Computed values

DFT (r2SCAN) predicts that rock-salt zinc(II) oxide [#225] has a shear modulus (Hill average) of 74.52 GPa, a Young's modulus (Hill average) of 198.1 GPa, an elastic constant C11 of 261.8 GPa, an elastic constant C12 of 158.7 GPa, an elastic constant C44 of 95.39 GPa and a Poisson's ratio (Hill average) of 0.329. Experiment gives ZnO (hexagonal, P63mc) a Young's modulus of 122 GPa (293 K, polycrystal average from single-crystal data). Experiment gives ZnO (wurtzite, P63mc) a shear modulus of 45.55 GPa (single crystal, 293 K, Hill average from single-crystal constants, ultrasonic pulse) and a Poisson's ratio of 0.353 (single crystal, 298 K, Hill average from single-crystal constants, ultrasonic pulse).
DFT (PBE) predicts that ilmenite-type nickel titanium oxide has a shear modulus (Hill average) of 79.07 GPa, a Young's modulus (Hill average) of 207.0 GPa, an elastic constant C11 of 312.4 GPa, an elastic constant C12 of 159.2 GPa, an elastic constant C13 of 112.6 GPa and an elastic constant C33 of 251.5 GPa.
PET-OMAD-S (machine-learned potential) predicts that ScZrGa2Ge2 [#38] has a shear modulus (Hill average) of 47.58 GPa, a Young's modulus (Hill average) of 122.2 GPa, a Poisson's ratio (Hill average) of 0.284, a longitudinal speed of sound in a polycrystal of 4.851 km/s, a transverse speed of sound in a polycrystal of 2.664 km/s and an elastic Debye temperature of 341.4 K.
PET-OMat-S (machine-learned potential) gives As2FeAlO6 [R3m] a shear modulus (Hill average) of 32.07 GPa, a Young's modulus (Hill average) of 85.99 GPa, a highest zone-centre vibration of the computed cell of 754.0 cm⁻¹, a Poisson's ratio (Hill average) of 0.341, a longitudinal speed of sound in a polycrystal of 5.526 km/s and a transverse speed of sound in a polycrystal of 2.715 km/s.